compound & system & functional & basal-plane resistivity scaling figure of merit (ρ_0λ) [10⁻¹⁶ Ω m²] & out-of-plane (c-axis) ρλ product [10⁻¹⁶ Ω m²] & strain energy [meV per atom] & mean in-plane stress σ_∥ (positive = tensile) [GPa] \\
\hline
NaCl-type lanthanum monoselenide & +0.5% biaxial strain in the (001) plane & DFT (PBEsol) & 11.89 & 11.51 & 0.884 & 1.010 \\